First-principles data

Task: estimate the r2SCAN+rVV10 result for Pb substituting for In (Pb_In) (site 3 of 3) in GaIn₆YN₈ (P-42m) (sublattice concentration 1/12).
Answer: substitution energy 1.89 eV

Q: What does r2SCAN meta-GGA give for Fe substituting for Ga (Fe_Ga) (site 5 of 5) in ordered Sc₀.₁₂₅Ga₀.₆₂₅Al₀.₂₅N (Cm) (sublattice concentration 1/10)?
A: The substitution energy is 1.60 eV.

Q: What does PET-OMat-S (machine-learned potential) give for Cl substituting for Se (Cl_Se) (site 1 of 2) in Zn₃Se₂Te (P3m1) (sublattice concentration 1/8)?
A: The substitution energy is 0.44 eV.

Q: What does r2SCAN+rVV10 give for Au substituting for Co (Au_Co) in Al₄Ni₃Co (P4/mmm) (sublattice concentration 1/8)?
A: The substitution energy is 1.04 eV.

Q: What does GGA-PBEsol give for Cd substituting for Ga (Cd_Ga) in GaCu₂AuTe₄ (I-42m) (sublattice concentration 1/4)?
A: The substitution energy is 0.51 eV.

Q: What does SOGGA11 give for Na substituting for Ca (Na_Ca) in In₂Ag₂Ca (Fmmm) (sublattice concentration 1/6) (remark: doubtful: it includes the strain energy of another functional's geometry)?
A: The substitution energy is 1.11 eV.

Q: What does rev-vdW-DF2 give for Au substituting for Ga (Au_Ga) in AlGaCuHf (Pmmm) (sublattice concentration 1/8) (remark: doubtful: it includes the strain energy of another functional's geometry)?
A: The substitution energy is 0.13 eV.

Task: estimate the PET-MAD-S 1.6 (machine-learned potential) result for Cd substituting for Cu (Cd_Cu) in stannite SnZnCu₂S₄ (sublattice concentration 1/10).
Answer: substitution energy -0.05 eV

Task: estimate the BEEF-vdW result for I substituting for Te (site 3 of 4) in Mo3VS4Te4 (Pm) (1 in 8) (remark: doubtful: it includes the strain energy of another functional's geometry).
Answer: substitution energy 0.83 eV

Task: estimate the HSE06 hybrid DFT result for Au substituting for Ag (Au_Ag) (site 1 of 7) in Sn₄Ag₁₁Ni (Pmm2) (sublattice concentration 1/22).
Answer: substitution energy -0.19 eV

Q: What does GGA-PBEsol give for S substituting for Br (S_Br) in Cu₂BeBr₄ (I-42m) (sublattice concentration 1/20)?
A: The substitution energy is 0.85 eV.

Q: What does HSE06 hybrid DFT give for Sb substituting for Sn (Sb_Sn) in SnHfMg₄O₈ (F-43m) (sublattice concentration 1/4) (remark: doubtful: it includes the strain energy of another functional's geometry)?
A: The substitution energy is 1.82 eV.

Q: What does GGA-PBEsol give for Au substituting for Ta in TaSi2 (P3112) (1 in 9)?
A: The substitution energy is 3.63 eV.

Task: estimate the GGA-PBEsol result for Cd substituting for Nb (Cd_Nb) in Nb₂C (P-3m1) (sublattice concentration 1/18).
Answer: substitution energy 2.82 eV

Q: What does r2SCAN meta-GGA give for Al substituting for Ga in Ga2S3 (I41md) (1 in 16)?
A: The substitution energy is -1.05 eV.

Task: estimate the rev-vdW-DF2 result for Au substituting for Rh (Au_Rh) (next to 7 Mg, 6 Rh and 1 V) in Rh₄VMg₃ (R-3m) (sublattice concentration 1/16) (remark: doubtful: it includes the strain energy of another functional's geometry).
Answer: substitution energy 0.11 eV

Task: estimate the r2SCAN+SOC result for Au substituting for Rh in V4Rh4Co (I4/mmm) (1 in 12) (remark: doubtful: it includes the strain energy of another functional's geometry).
Answer: substitution energy 1.05 eV

Q: What does PET-OMat-S (machine-learned potential) give for Li substituting for Mg (4-fold site) in Mg3BN3 (P4/mmm) (1 in 24)?
A: The substitution energy is 1.32 eV.

Q: What does PET-OMat-S+D3(BJ) (machine-learned potential) give for Te substituting for Se (Te_Se) (6-fold site) in alpha-Bi₂Se₃ (sublattice concentration 1/21)?
A: The substitution energy is 0.53 eV.

Task: estimate the DFT-LDA result for Sc substituting for Ti (Sc_Ti) in Mo₃Ti (Fm-3m) (sublattice concentration 1/8) (remark: doubtful: it includes the strain energy of another functional's geometry).
Answer: substitution energy 0.96 eV

Task: estimate the OFR2 result for Ge substituting for As (Ge_As) in SnCdPAs (I2₁2₁2₁) (sublattice concentration 1/10) (remark: doubtful: it includes the strain energy of another functional's geometry).
Answer: substitution energy 1.12 eV

Q: What does r2SCAN+D3(BJ) give for P substituting for Se (P_Se) (site 1 of 3) in Sn₄ZrS₇Se₃ (P3m1) (sublattice concentration 1/9)?
A: The substitution energy is 2.12 eV.

Q: What does r2SCAN meta-GGA give for As substituting for O (As_O) in LiNbO3-type TiNiO₃ (sublattice concentration 1/24) (remark: not the ground state)?
A: The substitution energy is 7.11 eV.

Q: What does r2SCAN+D3(BJ)-ATM give for In substituting for Ag (In_Ag) in Cu₇Ag (Cmmm) (sublattice concentration 1/4) (remark: doubtful: it includes the strain energy of another functional's geometry)?
A: The substitution energy is -0.29 eV.